Pd3Bi2S2 [C2/m], (0 0 1) surface by RPBE → work function 4.44 eV